Calculated properties

crystal  case  functional  remark  energy change on moving the solute from a substitutional site in bulk Cu to the segregation site [eV]
Mg-doped Σ13 (431)[-111] symmetric tilt grain boundary in fcc Cu  solute at the Cu site with the most free volume, 1 atom per 0.98 nm²  DFT-r2SCAN  this method missed its lab check  -0.76